DFT results

| Compound | Case | Method | Remark | Length of the shortest gallium–arsenic bond [Å] | Maximum Ga–As bond length [Å] | Bond length between surface Ga and adsorbate O [Å] |
|---|---|---|---|---|---|---|
| clean (110)-oriented In0.5Ga0.5As surface | surface Ga atom (bonded to 3 As, and to O of the adsorbate; 0.4 Å below the adsorbate-free surface's top heavy atom) beside reacted H2O2 (split into OH (on As) and OH (on Ga)), areal coverage of 0.69 per square nanometer | r2SCAN+rVV10 | the alloy is an ordered stand-in; other products may be lower | 2.48 | 2.49 | 1.87 |